At the DD-RSH-CAM level, a Si-for-Ba substitution in rhombohedral BaTiO₃ shows a most positive thermodynamically stable charge state of 2 e and a minimum stable charge state of -1 e. According to RPBE on r2SCAN geometries, Cu-site Zr in amorphous Cu₅₀Ta₅₀ (mean over sites) (remark: the same calculation in r2SCAN missed its lab check; a learned potential made the glass; only 1 site gave a value; sites were chosen for an easy hop of the host's atom) has a vacancy-hop activation energy relative to Cu self-diffusion (migration barrier difference minus binding energy) of -0.60 eV. According to LAK on r2SCAN geometries, an O atom (bonded to 2 In and 2 Zn; 3.13 Å from the defect) at an O vacancy (charge +2; the missing O was bonded to 1 Ga and 3 Zn; nearest metals Zn at 2.2 Å, Zn at 2.3 Å, Zn at 2.3 Å, Ga at 2.7 Å and Zn at 3.2 Å) in amorphous 1:1:2 indium-gallium-zinc oxide (remark: such values missed their lab check; a learned potential made the glass) has a C_Q(¹⁷O) of 1.97 MHz. At the ωB97M-V//ωB97X-D3(BJ) level, the gas-phase abstraction Cu(Me-amd) + O → Cu(CH3NC(CH2)NCH3) + OH (Me-amd: N,N'-dimethylacetamidinate) shows a ratio of the Eckart tunneling-corrected to the uncorrected rate constant for the highest TS at 100 °C of 1, a ratio of the Eckart tunneling-corrected to the uncorrected rate constant for the highest TS at 200 °C of 1, a ratio of the Eckart tunneling-corrected to the uncorrected rate constant for the highest TS at 300 °C of 1 and a ratio of the Eckart tunneling-corrected to the uncorrected rate constant for the highest TS at 400 °C of 1. According to LAK on r2SCAN geometries, an O atom (bonded to 3 Ga; 2.74 Å from the defect) at an O vacancy with two H 2.7 and 4.2 Å away (charge +2; as one H on metal and a hydroxyl; the missing O was bonded to 3 Ga; the metals nearest to the vacant site are Ga at 2.0 Å, Ga at 2.1 Å, Ga at 2.4 Å, Ga at 2.8 Å and Ga at 3.4 Å) in amorphous Ga-Zn-O with Ga:Zn = 5:1 (remark: such values missed their lab check; a learned potential made the glass) has a C_Q(¹⁷O) of 5.12 MHz. At the rev-vdW-DF2 level, Al(dmap)I adsorbed on Al-terminated NiAl(100) (dmap: 1-dimethylamino-2-propoxide) (remark: some starts fell apart, so it may be short-lived) shows a q_Bader(ads) of -0.84 e, a work function shift on adsorption at 1 adsorbate per 1.0 nm² of -1.84 eV and an upper end of the adsorbate's harmonic vibrational spectrum of 3043 cm⁻¹. According to ωB97M-V//ωB97X-D3(BJ), gaseous Hf(OMe)4(SMe2) (name: (dimethyl sulfide)tetramethoxohafnium) (remark: not checked against measurements; spin-contaminated) has a vertical detachment energy of the anion (weakly bound fragments) of 3.82 eV. According to transition-state theory on HSE06-D3(BJ)//r2SCAN+rVV10, the reaction O-Sn(NMe2)(OH)2* + H2O → O-Sn(OH)3* + HNMe2 (co-reactant's ligand exchange; following O-H* + Sn(NMe2)4 → O-Sn(NMe2)3* + HNMe2 and then O-Sn(NMe2)3* + H2O → O-Sn(NMe2)2(OH)* + HNMe2 and then O-Sn(NMe2)2(OH)* + H2O → O-Sn(NMe2)(OH)2* + HNMe2; the grafted Sn is bonded to one O of the surface) on SiO₂(101) (α-cristobalite, 4.9 single silanols/nm²) (1.63 nm² cell) (remark: r2SCAN+rVV10 missed its lab check on barriers; the products lie above the transition state) has a log10 of the pseudo-first-order rate constant (s⁻¹) for reaction of a free site with the gas at 1 Torr and 400 °C of 4.7, a lg(k/s⁻¹) for passage over the barrier from the adsorbed state at 100 °C of 10.5, a lg(k/s⁻¹) for passage over the barrier from the adsorbed state at 200 °C of 11.0, a lg(k/s⁻¹) for passage over the barrier from the adsorbed state at 300 °C of 11.3 and a lg(k/s⁻¹) for passage over the barrier from the adsorbed state at 400 °C of 11.6. At the LAK with a full core hole on r2SCAN geometries level, an O atom (neighbours Ga at 1.93 Å (which has 4 O), In at 2.23 Å (5 O), In at 2.24 Å (6 O), In at 2.31 Å (5 O)) in amorphous 3:1:2 indium-gallium-zinc oxide (defect-free, quenched sample 5, 1 eV broadening, energy scale calibrated to ZnO's measured peak) (remark: such values missed their lab check; a learned potential made the glass) shows an O K-edge XANES onset energy at σ = 0.25 Mb of 532.03 eV, an O K-edge XAS centroid (528–548 eV) of 538.16 eV, a location of the 1st of 2 maxima in the O K-edge absorption cross-section of 533.5 eV and a photon energy of O K-edge absorption peak 2 of 2 of 539.1 eV. At the r2SCAN on HSE06 geometries level, a Ru interstitial in alpha-Al₂O₃ (R-3c) (charge +1, spin 1/2, about Ci symmetry, nucleus: O with 4 Al at 1.85 to 1.99 Å, 4.69 Å from the atom with the most spin, mean of 2 alike) (remark: in a test radical the isotropic part was over 25% off the all-electron value) shows an isotropic hyperfine interaction with the oxygen-17 nucleus of -5.46 MHz and a ¹⁷O anisotropic HFCC A_aniso (A∥ = A_iso + 2A_aniso) of -0.64 MHz. At the HSE06 ΔSCF on r2SCAN+rVV10 geometries level, a Xe atom (no bond to the surface) of reacted XeF2 (split into Xe (with no bond to the surface) and 2 × F (on Ti)) on hydroxylated anatase TiO2(001), with 4.7 terminal OH per nm² (coverage 0.78 per nm²) (remark: its lab check passed, but had no case like this; the real surface's full reconstruction is left out; other products may be lower) shows a BE(Xe 3d5/2) relative to E_vac of the surface prior to adsorption (single-line experimental calibration) of 675.11 eV. According to r2SCAN on HSE06 geometries, an In-for-Hf substitution paired with a Nb-for-Hf substitution in m-HfO₂ (charge -1, spin 1/2, about C1 symmetry, nucleus: Hf with 7 O at 2.04 to 2.24 Å, 4.05 Å from the atom with the most spin) has an integrated spin magnetization in the atom's Voronoi volume of 0.004 electrons. According to r2SCAN+rVV10, a bilayer of GaSe-type GaInSe2 (Se-In-Ga-Se from the bottom) on SnSe2 with its upper layer shifted 7/12 of the cell's long diagonal from AbC CaaC stacking (sites lettered from the bottom, anions in capitals, strained to a common lattice, AbC AbbA is at 1/3) (remark: not checked against measurements) has an energy relative to AbC AbbA stacking of 9.50 meV per unit cell, a vertical separation between the closest atomic planes of neighboring layers of 3.243 Å and a potential step ΔV (upper minus lower vacuum) of 311.7 mV. According to PBEsol on HSE06 geometries, a Rh-for-Ge substitution in argutite (GeO₂) (charge 0, spin 1/2, about D2h symmetry, nucleus: Rh with 6 O at 1.93 to 1.95 Å, part of the defect and with the most spin) has an integrated spin magnetization in the atom's Voronoi volume of 0.559 electrons. At the rev-vdW-DF2//r2SCAN+rVV10 level, the reaction Fe* + 3 F* + 2 CH4(g) → Fe vacancy + FeF(CH3)2(g) + 2 HF(g) at a top Fe atom (originally bonded to 5 F) on (01-12) FeF₃ at the fivefold site (1.33 nm² cell) (remark: r2SCAN+rVV10 missed its lab check on which materials etch) shows a total reaction energy per atom removed of 6.06 eV. According to r2SCAN+rVV10, a bilayer of GaSe-type Ga2SSe (S-Ga-Ga-Se from the bottom) on GaSe-type Ga2SSe (Se-Ga-Ga-S from the bottom) with its upper layer shifted 5/12 of the cell's long diagonal from AbbA AbbA stacking (sites lettered from the bottom, anions in capitals, AbbA BccB is at 1/3) (remark: not checked against measurements) has an energy difference ΔE from the AbbA BccB stacking order of 8.65 meV per unit cell, a vertical separation between the closest atomic planes of neighboring layers of 3.221 Å and a potential step ΔV (upper minus lower vacuum) of -1.9 mV. According to HSE06 on r2SCAN geometries, an O atom (bonded to 2 In and 1 Ga; 3.05 Å from the defect) at interstitial H (charge -1; as H on metal; nearest metals In at 1.9 Å, In at 1.9 Å, Ga at 2.3 Å, In at 3.2 Å and Ga at 3.3 Å) in amorphous In-Ga oxide (In:Ga = 2:1) (remark: such values missed their lab check; a learned potential made the glass; usually not the lowest form at this charge) has a C_Q(¹⁷O) of 4.31 MHz. At the optB88-vdW//rev-vdW-DF2 level, SiHF₃* → SiHF₂* + F* on the Mo/Si-terminated (110) surface of tetragonal MoSi₂ (remark: not checked against measurements) shows a reaction energy E_rxn, non-interacting separate adsorbates of 0.47 eV. At the r2SCAN on HSE06 geometries level, a Ge-for-Si substitution paired with an O-for-C substitution in 4H-SiC (P6₃mc) (4H polytype, charge +1, spin 1/2, on the hexagonal site of C and the quasi-cubic site of Si, about Cs symmetry, nucleus: Si with 4 C at 1.86 to 1.89 Å, 2.96 Å from the atom with the most spin) shows an integrated spin magnetization in the atom's Voronoi volume of 0.023 electrons. At the RPBE level, Ag/Rh(111) (single adatom) (unreacted with the surface) (remark: the same calculation in r2SCAN+rVV10 missed its lab check) shows a binding energy relative to the free atom (positive = bound) of 1.97 eV. According to binary-encounter-Bethe (BEB) theory on G0W0 levels//ωB97X-D3(BJ), gaseous WCl5(NMe3) (name: pentachloro(trimethylamine)tungsten) (remark: not checked against measurements) has a total ionisation cross section σ_ion for 70 eV electrons of 34.2 Å², a total ionisation cross section σ_ion for 100 eV electrons of 32.9 Å², a total ionisation cross section σ_ion for 200 eV electrons of 25.5 Å², a total ionisation cross section σ_ion for 500 eV electrons of 14.7 Å² and a total ionisation cross section σ_ion for 1000 eV electrons of 8.84 Å². According to HISS, a F-for-O substitution paired with a vacant Ga site in β-Ga₂O₃ (on the Ga site with 4 O neighbours at a mean 1.84 Å and the O site with 3 Ga neighbours at a mean 1.91 Å, net spin 3 μB at charge +1 and 2 μB at charge 0, in a metastable form at charge +1) (remark: the carrier changes its orbital on the way; the host also self-traps holes; such barriers missed their lab check, and real ones can be far lower) has an E_b (Marcus), hole capture, q = 0 of 0.03 eV. At the TASK level, a C dangling bond (backed by three C, a C on a Si site of the top layer) with Sb in place of the C near the interface of SiO2 on the polar faces of 4H-SiC (model 4) (1.1 Å into the 4H-SiC from interface 1, the Si face, (0001), of 4H-SiC against SiO2) (remark: one site in one model; shallow levels aren't counted) shows a thermodynamically stable charge state over the entire 4H-SiC band gap of 0.00 e. At the LDA level, orthorhombic antipolar HfO₂ (space group No. 61, Pbca) containing silicon on 6.25% and tin on 6.25% of its cation sites (stress-free, one quasi-random Hf28Si2Sn2O64 cell) (remark: not checked against measurements; the polar phase is strongly distorted) shows a relative energy with respect to the ferroelectric Pca2_1 phase of 10.4 meV per formula unit.